Formula & Space group & System & Functional & Remark & Result \\
\hline
4H-SiC & - & Cu-on-Si substitution, 4H, hexagonal Si site, charge state -2, 1 unpaired electron, defect concentration 1×10²⁰ cm⁻³, free-carrier scattering neglected & r²SCAN + T-matrix and Boltzmann transport & this method missed its lab check on dopants that give free carriers; the defect's scattering is probably a little low; leaves out scattering by the defect's spin or reorientation; rough, as its electronic state depends on the k-points; sensitive to a small gap between the defect's levels & mean defect-induced phonon scattering rate at 2 THz 0.96 ns⁻¹; mean defect-induced phonon scattering rate at 3 THz 6.8 ns⁻¹; mean defect-induced phonon scattering rate at 4 THz 77 ns⁻¹; mean defect-induced phonon scattering rate at 6 THz 230 ns⁻¹; mean defect-induced phonon scattering rate at 8 THz 140 ns⁻¹; mean defect-induced phonon scattering rate at 12 THz 110 ns⁻¹ \\
β-Ga$_{2}$O$_{3}$ & #12 & Cd-on-Ga substitution, octahedral Ga site, -1 charge state, free-carrier scattering neglected, defect concentration 1×10²⁰ cm⁻³ & HSE06 (partly with r²SCAN force constants) + T-matrix and Boltzmann transport & the same calculation in r2SCAN missed its lab check on dopants that give free carriers; the defect's scattering is probably a little low; the longest shear waves are probably too slow & mean defect-induced phonon scattering rate at 1 THz 0.23 ns⁻¹ \\
Si & - & substitutional Mo dopant, defect charge -1, spin moment 1 μ$_{B}$, 1×10²⁰ defects per cm³, phonon-electron scattering not included & r²SCAN + T-matrix and Boltzmann transport & this method missed its lab check on dopants that give free carriers; leaves out scattering by the defect's spin or reorientation; sensitive to a small gap between the defect's levels & mean defect-induced phonon scattering rate at 1 THz 0.32 ns⁻¹; mean defect-induced phonon scattering rate at 1.5 THz 2.1 ns⁻¹; mean defect-induced phonon scattering rate at 2 THz 15 ns⁻¹; mean defect-induced phonon scattering rate at 3 THz 160 ns⁻¹; mean defect-induced phonon scattering rate at 4 THz 140 ns⁻¹; mean defect-induced phonon scattering rate at 6 THz 110 ns⁻¹ \\
BN & F-43m & interstitial Cl, charge +1, no free-carrier scattering, 1e20 defects/cm³ & PBEsol (partly with r²SCAN force constants) + T-matrix and Boltzmann transport & the same calculation in r2SCAN missed its lab check on dopants that give free carriers; the defect's scattering is probably a little low; from a small supercell, whose images affect the defect strongly; rough, as an atom is too loosely held to be harmonic; rough, as its distortion may be an artifact of one k-point & mean defect-induced phonon scattering rate at 3 THz 33 ns⁻¹; mean defect-induced phonon scattering rate at 4 THz 19 ns⁻¹; mean defect-induced phonon scattering rate at 6 THz 20 ns⁻¹; mean defect-induced phonon scattering rate at 8 THz 150 ns⁻¹; mean defect-induced phonon scattering rate at 12 THz 200 ns⁻¹; mean defect-induced phonon scattering rate at 16 THz 160 ns⁻¹ \\
ZnInGaO$_{4}$ (zinc indium gallium oxide) & #160 & P-on-Zn substitution, ordered host, 1×10²⁰ defects per cm³ in charge state +3, excluding free-carrier scattering & HSE06 (partly with r²SCAN force constants) + T-matrix and Boltzmann transport & the same calculation in r2SCAN missed its lab check on dopants that give free carriers; the defect's scattering is probably a little low; the real, disordered material conducts heat much less well & mean defect-induced phonon scattering rate at 0.5 THz 0.12 ns⁻¹; mean defect-induced phonon scattering rate at 1 THz 2.4 ns⁻¹; mean defect-induced phonon scattering rate at 1.5 THz 17 ns⁻¹ \\